When holes in La2MgPtO6 (space group P21/c) is calculated with HSE06 + SOC, the S (900 K, doping 1e+18 cm⁻³) is 760 uV/K, the S (900 K, doping 1e+19 cm⁻³) is 562 uV/K, the S (900 K, doping 1e+20 cm⁻³) is 365 uV/K and the S (900 K, doping 1e+21 cm⁻³) is 175 uV/K.